Calculated properties

DFT-PBEsol predicts that perovskite ScGdO3 has a strongest infrared line of 331 cm-1, a strongest infrared line's intensity of 664 km/mol, a total infrared intensity of 5428 km/mol and a highest polar longitudinal frequency of 664 cm-1.
r²SCAN+rVV10 and r²SCAN predicts that ZrHfS4 (C2/m, no. 12) has a strongest infrared line of 158 cm-1, a strongest infrared line's intensity of 2087 km/mol, a total infrared intensity of 4357 km/mol and a highest polar longitudinal frequency of 342 cm-1.
DFT-r2SCAN predicts that tetragonal SrC2 has a strongest infrared line of 196 cm-1, a strongest infrared line's intensity of 576 km/mol, a total infrared intensity of 817 km/mol and a highest polar longitudinal frequency of 346 cm-1.
r²SCAN+U and HSE06 predicts that VCrF5 (C2/c, no. 15) has a strongest infrared line of 552 cm-1, a strongest infrared line's intensity of 965 km/mol, a total infrared intensity of 2531 km/mol and a highest polar longitudinal frequency of 734 cm-1.
DFT-r2SCAN predicts that MgK2B4N4H20 (I4_1/a, no. 88) has a strongest infrared line of 2322 cm-1, a strongest infrared line's intensity of 2795 km/mol, a total infrared intensity of 11698 km/mol and a highest polar longitudinal frequency of 3499 cm-1.
r²SCAN+U and HSE06 predicts that monoclinic MnCuO2 has a strongest infrared line of 509 cm-1, a strongest infrared line's intensity of 1215 km/mol, a total infrared intensity of 2040 km/mol and a highest polar longitudinal frequency of 737 cm-1.
r²SCAN+U and HSE06 gives SnInFe2O6 (P1, no. 1) a strongest infrared line of 269 cm-1, a strongest infrared line's intensity of 1002 km/mol, a total infrared intensity of 7817 km/mol and a highest polar longitudinal frequency of 670 cm-1.
r²SCAN+rVV10 and r²SCAN predicts that Mg3HgTe4 (P-43m) has a strongest infrared line of 247 cm-1, a strongest infrared line's intensity of 1404 km/mol, a total infrared intensity of 1871 km/mol and a highest polar longitudinal frequency of 285 cm-1.
DFT-r2SCAN gives YAg2BiS4 (P2/m) a strongest infrared line of 133 cm-1, a strongest infrared line's intensity of 1239 km/mol, a total infrared intensity of 4698 km/mol and a highest polar longitudinal frequency of 272 cm-1.
r²SCAN+U and HSE06 gives Fe5Si3O12 (Cc, no. 9) a strongest infrared line of 835 cm-1, a strongest infrared line's intensity of 1609 km/mol, a total infrared intensity of 16613 km/mol and a highest polar longitudinal frequency of 1013 cm-1.
DFT-r2SCAN predicts that huntite-type HoAl3B4O12 has a strongest infrared line of 1264 cm-1, a strongest infrared line's intensity of 5217 km/mol, a total infrared intensity of 17761 km/mol and a highest polar longitudinal frequency of 1468 cm-1.
DFT-r2SCAN gives GaHo3S6 (Cmc2_1, no. 36) a strongest infrared line of 210 cm-1, a strongest infrared line's intensity of 780 km/mol, a total infrared intensity of 4110 km/mol and a highest polar longitudinal frequency of 384 cm-1.